K4GeSiSe6 in P1, triclinic by HSE => calculated Eg^dir 2.87 eV, calculated band-gap energy (incl. SOC) 2.75 eV
TlCoHfS3 in P21/m, monoclinic by r²SCAN => calculated Eg^dir 0.88 eV, calculated band-gap energy (incl. SOC) 0.77 eV
NaMnVCl6 in P-31c, trigonal by HSE => calculated Eg^dir 2.61 eV
Li2PuSe3 in C2/m, monoclinic by HSE => calculated Eg^dir 1.30 eV
Sr2HgI4 in R-3m by HSE => calculated Eg^dir 4.10 eV, calculated band-gap energy (incl. SOC) 3.96 eV, calculated lowest direct energy gap with spin–orbit effects 4.09 eV
Tl2TiCl5F in I4mm by HSE => calculated Eg^dir 3.03 eV, calculated band-gap energy (incl. SOC) 2.76 eV, calculated lowest direct energy gap with spin–orbit effects 3.03 eV
C9H6OS in Pc, monoclinic by r²SCAN+rVV10 => calculated Eg^dir 2.88 eV
Y-114 in Cmc21, orthorhombic by HSE => calculated Eg^dir 2.17 eV
Ba2HI2F in P-4m2, tetragonal by HSE => calculated Eg^dir 4.53 eV, calculated band-gap energy (incl. SOC) 4.35 eV, calculated lowest direct energy gap with spin–orbit effects 4.37 eV
K2TlUCl8 in P2/m, monoclinic by HSE => calculated Eg^dir 1.29 eV
BiCmI6 in C2 by HSE => calculated Eg^dir 3.62 eV, calculated band-gap energy (incl. SOC) 2.65 eV
sodium metaphosphate in P-1, triclinic by HSE => calculated Eg^dir 7.33 eV, calculated band-gap energy (incl. SOC) 7.20 eV